Relaxed structures from a DFT study of interstitial Na at the Si core of the 90° Shockley partial in SiC (F-43m)

They can include metastable forms and reference structures, such as a clean host or a free molecule. Learned potentials proposed many of the starting structures, and made any amorphous part.

The defect in the dipole's cell (C288NaSi288, charge +1), relaxed in r2SCAN:
577
Lattice="15.0888 -15.1411 0.0158 16.9147 15.1411 -0.0209 0 0 12.3218" pbc="T T T"
Si 17.448 -12.283 0.012
C 12.053 -10.417 0.01
Si 13.835 -9.782 0.009
C 8.442 -7.885 0.017
C 13.824 -7.886 0.007
Si 15.609 -7.256 0.006
C 15.648 -5.364 0.006
C 20.928 -5.379 0.006
Si 22.701 -4.784 0.023
Si 6.575 -4.729 0.013
Si 12.1 -4.739 0.008
Si 17.437 -4.733 0.004
C 22.755 -2.9 0.024
C 27.843 -2.917 0.008
C 6.454 -2.838 0.017
C 12.234 -2.842 0.018
C 17.547 -2.844 0.002
Si 2.859 -2.197 0.013
Si 14.073 -2.197 0.011
C 2.6 -0.309 0.034
C 14.324 -0.312 0.012
Si 0.797 0.321 0.005
Si 16.121 0.326 -0.004
Si 6.007 0.369 0.029
C 16.289 2.214 0
C 27.266 2.157 0.006
C 11.094 2.397 0
Si 18.09 2.845 -0.004
Si 29.041 2.828 -0.006
Si 12.855 2.926 0.001
C 18.156 4.734 0.002
C 23.55 4.681 0.029
C 12.877 4.78 0.006
Si 25.352 5.326 0.005
Si 14.639 5.388 0.003
Si 19.951 5.352 0.005
C 9.338 7.245 -0.003
C 19.962 7.249 0.003
C 14.638 7.26 0.006
Si 11.103 7.855 0.02
Si 16.401 7.89 0
Si 21.748 7.876 0.007
C 11.08 9.715 0.048
C 16.359 9.775 -0.004
C 21.713 9.775 -0.003
Si 12.825 10.356 0.006
Si 18.121 10.408 -0.007
C 18.021 12.297 -0.015
Si 14.467 12.907 -0.017
Si 23.547 2.755 0.066
Si 24.524 -2.323 0.17
Si 11.059 0.592 0.216
C 25.057 -0.5 0.606
Si 8.808 0.519 1.167
C 26.59 -0.494 1.317
C 13.048 -12.936 1.547
C 14.736 -10.407 1.548
C 20.026 -10.364 1.53
Si 16.503 -9.771 1.547
C 11.131 -7.89 1.548
C 16.491 -7.885 1.545
C 21.774 -7.879 1.538
Si 12.932 -7.262 1.55
Si 18.261 -7.249 1.544
C 18.294 -5.368 1.544
C 7.544 -5.303 1.547
Si 20.069 -4.752 1.546
Si 9.365 -4.68 1.511
Si 14.78 -4.733 1.548
C 20.154 -2.868 1.541
C 9.393 -2.744 1.453
Si 11.349 -2.152 1.528
Si 16.713 -2.203 1.544
C 22.177 -0.381 1.49
C 16.954 -0.317 1.531
Si 18.776 0.313 1.501
Si 30.167 0.311 1.512
C 3.252 2.23 1.533
C 13.66 2.225 1.544
C 18.968 2.201 1.53
C 8.454 2.327 1.458
Si 20.801 2.805 1.535
Si 4.971 2.909 1.518
Si 15.44 2.855 1.543
Si 10.201 2.97 1.536
C 15.5 4.74 1.543
C 20.849 4.709 1.544
C 26.244 4.665 1.539
C 10.219 4.808 1.541
Si 6.691 5.408 1.508
Si 11.993 5.39 1.547
Si 17.279 5.37 1.542
C 22.665 7.25 1.55
C 17.289 7.259 1.542
Si 13.748 7.876 1.548
Si 19.068 7.889 1.541
C 13.711 9.751 1.549
C 19.033 9.784 1.537
Si 15.459 10.396 1.537
Si 20.809 10.425 1.538
C 15.365 12.28 1.524
Si 17.101 12.93 1.525
C 16.879 14.821 1.519
Si 14.808 -12.296 1.55
Si 11.131 -9.809 1.552
Si 23.544 -7.29 1.551
Si 7.542 -7.24 1.56
C 12.972 -5.36 1.552
C 23.542 -5.444 1.559
Si 25.291 -4.837 1.626
C 3.803 -2.818 1.561
C 14.895 -2.838 1.555
Si 21.929 -2.271 1.554
Si 26.964 -2.329 1.555
Si 5.572 -2.147 1.584
C 5.306 -0.26 1.619
C 11.799 -0.297 1.628
Si 3.458 0.344 1.568
Si 13.546 0.334 1.575
Si 26.269 2.725 1.552
Si 22.655 5.326 1.568
C 11.988 7.247 1.557
C 25.263 -2.995 1.715
C 24.386 2.107 1.657
Si 23.924 0.232 1.87
C 9.101 -0.275 2.887
Si 8.594 -2.103 3.029
C 29.273 -0.337 3.011
Si 21.349 0.27 3.02
Si 27.399 0.264 2.964
Si 7.575 2.953 3.013
C 7.578 4.804 3.041
C 15.709 -12.927 3.089
Si 17.457 -12.285 3.092
C 12.05 -10.424 3.089
C 17.392 -10.402 3.086
Si 13.833 -9.786 3.087
Si 19.145 -9.757 3.08
C 8.442 -7.885 3.097
C 13.825 -7.89 3.087
C 19.131 -7.886 3.082
Si 15.609 -7.258 3.085
Si 20.894 -7.271 3.08
Si 10.237 -7.237 3.085
C 15.65 -5.368 3.085
C 20.904 -5.415 3.085
C 10.257 -5.305 3.072
Si 22.67 -4.844 3.092
Si 12.083 -4.71 3.087
Si 17.436 -4.735 3.084
Si 6.646 -4.641 3.095
C 22.679 -3.019 3.09
C 27.845 -2.904 3.103
C 12.167 -2.806 3.094
C 17.544 -2.848 3.083
C 6.638 -2.667 3.091
Si 2.851 -2.199 3.093
Si 14.038 -2.191 3.093
Si 19.335 -2.222 3.079
C 2.61 -0.308 3.09
C 14.321 -0.309 3.123
C 19.556 -0.334 3.059
Si 0.811 0.323 3.072
Si 16.127 0.326 3.092
Si 10.872 0.353 3.11
C 11.018 2.242 3.062
C 16.294 2.213 3.081
C 21.663 2.157 3.097
C 27.242 2.163 3.065
C 5.821 2.352 3.064
Si 18.096 2.843 3.075
Si 29.029 2.817 3.06
Si 12.797 2.86 3.079
C 12.848 4.737 3.084
C 18.162 4.736 3.079
C 23.547 4.681 3.129
Si 25.353 5.325 3.087
Si 9.34 5.407 3.077
Si 14.622 5.365 3.083
Si 19.959 5.358 3.083
C 14.628 7.245 3.086
C 9.336 7.256 3.084
C 19.976 7.264 3.081
Si 11.106 7.85 3.103
Si 16.395 7.882 3.082
Si 21.77 7.903 3.086
C 11.089 9.7 3.13
C 16.355 9.769 3.078
C 21.758 9.829 3.076
Si 12.825 10.359 3.095
Si 18.117 10.405 3.075
C 18.015 12.294 3.067
Si 14.46 12.916 3.056
Si 6.004 0.501 3.212
Si 23.536 2.757 3.186
Si 24.359 -2.348 3.267
C 23.848 -0.513 3.731
Si 8.103 0.513 4.246
C 22.311 -0.501 4.405
C 26.733 -0.381 4.548
C 8.437 2.321 4.546
C 13.034 -12.94 4.622
Si 14.802 -12.302 4.626
C 14.732 -10.412 4.627
C 20.027 -10.362 4.628
Si 11.149 -9.784 4.629
Si 16.5 -9.774 4.625
C 11.141 -7.874 4.623
C 16.489 -7.888 4.624
C 21.776 -7.878 4.62
Si 12.937 -7.252 4.624
Si 18.258 -7.253 4.621
Si 23.545 -7.28 4.638
Si 7.543 -7.234 4.637
C 12.974 -5.353 4.621
C 18.29 -5.375 4.623
C 23.543 -5.427 4.645
C 7.548 -5.299 4.633
Si 20.063 -4.765 4.622
Si 9.363 -4.666 4.623
Si 14.78 -4.733 4.623
C 20.142 -2.892 4.621
C 3.801 -2.831 4.624
C 14.892 -2.843 4.624
C 9.402 -2.733 4.62
Si 21.912 -2.328 4.612
Si 26.958 -2.272 4.633
Si 16.709 -2.204 4.622
Si 5.566 -2.144 4.63
C 16.954 -0.319 4.625
Si 3.408 0.336 4.644
Si 18.755 0.316 4.605
Si 30.145 0.308 4.57
C 3.25 2.23 4.62
C 13.64 2.222 4.623
C 18.955 2.206 4.618
Si 15.43 2.849 4.619
Si 20.781 2.82 4.622
Si 26.339 2.806 4.637
Si 4.973 2.913 4.616
Si 10.193 2.906 4.6
C 15.495 4.735 4.622
C 20.842 4.721 4.628
C 26.279 4.711 4.622
C 10.214 4.769 4.61
Si 22.649 5.34 4.65
Si 6.695 5.404 4.592
Si 11.984 5.373 4.627
Si 17.277 5.366 4.62
C 11.985 7.236 4.639
C 17.289 7.255 4.621
C 22.664 7.26 4.631
Si 13.746 7.868 4.628
Si 19.068 7.886 4.621
C 13.713 9.741 4.628
C 19.034 9.78 4.614
Si 15.458 10.396 4.616
Si 20.81 10.421 4.615
C 15.363 12.285 4.603
Si 17.101 12.931 4.603
C 16.879 14.823 4.583
Si 25.3 -4.825 4.684
C 25.278 -2.975 4.74
Si 11.298 -2.155 4.651
C 5.157 -0.28 4.679
C 11.582 -0.27 4.703
Si 13.45 0.342 4.652
C 24.558 2.142 4.742
Si 24.99 0.259 4.955
C 7.822 -0.28 5.962
Si 21.523 0.26 6.049
C 10.273 -5.328 6.15
Si 8.315 -2.136 6.091
C 19.646 -0.337 6.103
C 29.356 -0.34 6.126
Si 27.565 0.263 6.082
C 21.695 2.159 6.138
C 5.869 2.26 6.142
Si 7.582 2.939 6.098
C 7.576 4.792 6.126
Si 9.342 5.391 6.148
C 18.023 12.297 6.146
Si 14.466 12.907 6.144
C 15.702 -12.927 6.168
Si 17.449 -12.283 6.167
C 12.054 -10.417 6.17
C 17.391 -10.396 6.165
Si 13.835 -9.782 6.168
Si 19.142 -9.737 6.158
C 8.443 -7.881 6.177
C 13.825 -7.887 6.164
C 19.135 -7.866 6.161
Si 15.61 -7.257 6.165
Si 20.904 -7.25 6.16
Si 10.242 -7.244 6.164
C 15.649 -5.366 6.164
C 20.928 -5.379 6.166
Si 22.701 -4.784 6.183
Si 6.597 -4.696 6.172
Si 12.093 -4.721 6.159
Si 17.438 -4.735 6.162
C 22.755 -2.9 6.185
C 27.842 -2.918 6.169
C 6.521 -2.802 6.168
C 12.2 -2.826 6.159
C 17.548 -2.846 6.159
Si 2.864 -2.197 6.17
Si 14.045 -2.198 6.161
Si 19.347 -2.22 6.152
C 2.602 -0.31 6.186
C 14.305 -0.315 6.165
Si 0.798 0.321 6.161
Si 16.108 0.325 6.153
Si 6.041 0.367 6.171
C 16.284 2.212 6.16
C 27.266 2.157 6.166
C 11.072 2.346 6.156
Si 18.087 2.844 6.156
Si 23.547 2.756 6.226
Si 29.041 2.827 6.154
Si 12.827 2.901 6.162
C 18.156 4.734 6.162
C 23.551 4.683 6.19
C 12.867 4.764 6.167
Si 25.352 5.33 6.165
Si 14.631 5.379 6.164
Si 19.953 5.355 6.166
C 9.338 7.243 6.158
C 14.635 7.255 6.167
C 19.966 7.254 6.164
Si 11.103 7.853 6.181
Si 16.399 7.888 6.161
Si 21.755 7.887 6.168
C 11.08 9.714 6.209
C 16.36 9.774 6.157
C 21.729 9.79 6.158
Si 12.825 10.355 6.167
Si 18.122 10.408 6.154
Si 24.524 -2.323 6.331
Si 10.918 0.502 6.3
C 25.058 -0.5 6.767
Si 8.813 0.51 7.325
C 26.59 -0.494 7.478
C 9.412 -2.731 7.609
C 8.445 2.324 7.627
C 13.049 -12.936 7.706
Si 14.809 -12.296 7.709
C 14.736 -10.407 7.708
C 20.024 -10.358 7.686
Si 11.131 -9.809 7.711
Si 16.503 -9.771 7.706
C 11.132 -7.891 7.705
C 16.491 -7.885 7.705
C 21.773 -7.876 7.696
Si 12.933 -7.263 7.704
Si 23.545 -7.29 7.71
Si 7.544 -7.234 7.72
Si 18.261 -7.249 7.703
C 12.974 -5.362 7.7
C 18.294 -5.368 7.704
C 23.542 -5.444 7.72
C 7.549 -5.296 7.709
Si 20.069 -4.752 7.706
Si 9.368 -4.668 7.668
Si 14.781 -4.735 7.703
C 20.154 -2.868 7.7
C 3.815 -2.815 7.715
C 14.898 -2.84 7.7
Si 21.929 -2.271 7.715
Si 26.964 -2.329 7.716
Si 11.346 -2.156 7.681
Si 16.714 -2.204 7.696
Si 5.594 -2.147 7.724
C 22.177 -0.381 7.651
C 11.769 -0.303 7.747
C 16.954 -0.318 7.684
Si 3.454 0.346 7.713
Si 13.521 0.331 7.719
Si 18.776 0.313 7.657
Si 30.167 0.311 7.671
C 3.25 2.231 7.689
C 13.652 2.221 7.703
C 18.968 2.201 7.689
Si 26.269 2.726 7.713
Si 20.802 2.806 7.694
Si 4.965 2.918 7.665
Si 15.434 2.853 7.702
Si 10.198 2.955 7.684
C 15.497 4.738 7.704
C 20.849 4.71 7.704
C 26.244 4.665 7.699
C 10.218 4.799 7.7
Si 22.656 5.328 7.728
Si 6.69 5.412 7.662
Si 11.99 5.384 7.706
Si 17.278 5.369 7.702
C 11.987 7.244 7.718
C 17.29 7.259 7.702
C 22.667 7.253 7.71
Si 13.747 7.874 7.708
Si 19.069 7.89 7.702
C 13.711 9.749 7.71
C 19.036 9.786 7.697
Si 15.459 10.395 7.697
Si 20.814 10.428 7.696
C 15.365 12.28 7.685
Si 17.101 12.93 7.683
C 16.88 14.821 7.678
Si 25.291 -4.837 7.786
C 5.309 -0.259 7.756
C 24.386 2.107 7.817
C 25.263 -2.995 7.876
Si 23.924 0.232 8.031
C 9.066 -0.257 9.075
Si 27.399 0.264 9.124
C 15.708 -12.927 9.248
C 12.05 -10.424 9.249
C 17.392 -10.401 9.246
Si 13.833 -9.786 9.247
Si 19.144 -9.755 9.239
C 13.825 -7.89 9.245
C 19.13 -7.885 9.242
Si 15.609 -7.258 9.245
Si 20.893 -7.27 9.24
Si 10.239 -7.243 9.242
C 15.649 -5.367 9.244
C 20.904 -5.414 9.246
C 10.263 -5.314 9.227
Si 12.094 -4.733 9.237
Si 17.437 -4.735 9.243
C 12.211 -2.831 9.225
C 17.543 -2.847 9.24
Si 2.853 -2.199 9.247
Si 14.067 -2.192 9.24
Si 19.335 -2.222 9.238
Si 8.57 -2.133 9.167
C 2.611 -0.306 9.244
C 19.556 -0.334 9.217
C 29.274 -0.337 9.171
Si 0.81 0.323 9.229
Si 16.132 0.326 9.241
Si 21.349 0.27 9.18
Si 10.91 0.376 9.229
C 11.022 2.249 9.222
C 16.296 2.214 9.238
C 27.242 2.163 9.226
C 5.798 2.373 9.22
Si 18.097 2.843 9.234
Si 29.03 2.817 9.221
Si 12.804 2.864 9.239
Si 7.559 2.977 9.159
C 12.849 4.739 9.246
C 18.163 4.736 9.239
C 7.572 4.818 9.199
Si 25.353 5.324 9.247
Si 9.34 5.407 9.233
Si 14.623 5.367 9.244
Si 19.959 5.358 9.243
C 14.628 7.246 9.247
C 9.337 7.256 9.244
C 19.976 7.264 9.241
Si 16.395 7.883 9.242
Si 21.769 7.901 9.246
C 16.356 9.77 9.238
C 21.756 9.827 9.237
Si 18.118 10.405 9.234
C 18.017 12.294 9.224
Si 14.461 12.916 9.217
Si 17.455 -12.284 9.251
C 8.442 -7.887 9.257
Si 22.67 -4.843 9.253
Si 6.643 -4.649 9.255
C 22.678 -3.018 9.251
C 27.846 -2.903 9.263
C 6.631 -2.672 9.253
C 14.33 -0.308 9.263
Si 5.919 0.519 9.343
C 21.663 2.157 9.257
Si 23.536 2.756 9.347
C 23.547 4.68 9.29
Si 11.106 7.85 9.263
C 11.089 9.7 9.291
Si 12.825 10.359 9.255
Si 24.359 -2.347 9.428
C 23.848 -0.514 9.893
Si 7.945 0.593 10.33
C 22.31 -0.501 10.566
C 26.733 -0.381 10.709
Si 30.146 0.308 10.731
C 8.418 2.34 10.703
C 16.882 14.824 10.744
C 13.034 -12.939 10.783
Si 14.803 -12.302 10.788
C 14.732 -10.411 10.789
C 20.023 -10.356 10.791
Si 11.149 -9.787 10.79
Si 16.5 -9.774 10.787
C 11.141 -7.878 10.783
C 16.488 -7.887 10.786
C 21.775 -7.875 10.782
Si 12.938 -7.258 10.785
Si 18.258 -7.253 10.783
Si 23.545 -7.279 10.799
Si 7.539 -7.245 10.798
C 12.977 -5.359 10.782
C 18.289 -5.374 10.785
C 23.544 -5.427 10.806
C 7.539 -5.315 10.795
Si 20.063 -4.765 10.784
Si 25.3 -4.825 10.845
Si 9.36 -4.701 10.78
Si 14.784 -4.734 10.785
C 20.14 -2.892 10.782
C 3.791 -2.835 10.783
C 9.378 -2.801 10.777
C 14.9 -2.841 10.785
Si 21.911 -2.327 10.773
Si 26.959 -2.272 10.793
Si 11.445 -2.231 10.79
Si 16.716 -2.202 10.782
Si 5.545 -2.147 10.783
C 5.137 -0.281 10.841
C 16.955 -0.317 10.782
Si 3.391 0.336 10.809
Si 18.756 0.317 10.764
Si 13.503 0.35 10.803
C 3.242 2.23 10.782
C 13.655 2.231 10.783
C 18.956 2.206 10.778
Si 20.781 2.819 10.782
Si 26.339 2.805 10.798
Si 4.96 2.921 10.781
Si 10.189 2.909 10.756
Si 15.442 2.855 10.778
C 15.499 4.739 10.783
C 20.841 4.719 10.788
C 26.279 4.709 10.783
C 10.212 4.769 10.77
Si 22.648 5.336 10.81
Si 6.691 5.409 10.755
Si 11.985 5.376 10.787
Si 17.28 5.368 10.78
C 11.985 7.238 10.799
C 17.289 7.256 10.781
C 22.661 7.253 10.792
Si 13.747 7.869 10.788
Si 19.067 7.884 10.781
C 13.713 9.742 10.789
C 19.03 9.778 10.774
Si 15.458 10.396 10.777
Si 20.804 10.416 10.774
C 15.364 12.285 10.763
Si 17.102 12.931 10.762
C 25.278 -2.974 10.901
C 11.685 -0.255 10.854
C 24.558 2.141 10.902
Si 24.989 0.258 11.115
Na 9.644 -0.705 11.22
C 7.755 -0.281 12.136
Si 21.522 0.26 12.21
Si 27.565 0.263 12.243
C 15.702 -12.927 12.331
C 17.391 -10.396 12.329
Si 19.142 -9.738 12.324
C 19.135 -7.867 12.324
Si 10.243 -7.252 12.327
Si 20.904 -7.251 12.323
C 10.275 -5.337 12.314
Si 8.208 -2.243 12.315
Si 19.346 -2.219 12.315
C 19.644 -0.337 12.265
C 29.357 -0.34 12.287
C 21.694 2.158 12.3
C 5.861 2.262 12.304
Si 7.573 2.946 12.264
C 7.573 4.797 12.289
Si 9.34 5.394 12.31
